r²SCAN+rVV10 gives Tl2PbCr2O8 in R-3m a conduction-band effective mass of 1.81 m_e. HSE06 with spin-orbit coupling where it matters, over all directions gives orthorhombic GaAsO$_4$ (gallium arsenate) in C222$_1$ a conduction-band effective mass of 0.48 m_e.